- monoclinic InNbS4 [P2/c]: DFT-PBEsol E_f -0.68 eV per atom
- hexagonal ZrPdP [P-62m]: r²SCAN+rVV10 E_f -1.17 eV per atom
- monoclinic Zr2AsPTeSe [Cm]: LAK (remark: doubtful: it includes the strain energy of another functional's geometry) enthalpy of mixing ΔH_mix from the Imm2 end members Zr2As2TeSe and Zr2P2TeSe 0.197 meV per atom
- Sr3GeO [Pm-3m], on the lattice of Ca3GeO: DFT-PBEsol lowest zone-centre optic mode frequency (negative when imaginary) 58.10 cm-1
- tetragonal Ta2Co [I4/mcm], under biaxial strain of -1% in the (110) plane: EAM (force field) lowest zone-centre optic mode frequency (negative when imaginary) 63.76 cm-1
- tetragonal SnC [P4_2/mnm]: DFT-r2SCAN lowest zone-centre optic mode frequency (negative when imaginary) 49.78 cm-1
- tetragonal Rb4OCl2 [I4/mmm]: SevenNet-l3i5 (machine-learned potential) average volume per atom 35.6 Å³ per atom
- stannite-type Cu2HgSnTe4, under biaxial strain of +0.75% in the (001) plane: r²SCAN+D3(BJ)-ATM elastic strain energy 0.564 meV per atom, average in-plane normal stress (+ tensile, − compressive) 0.406 GPa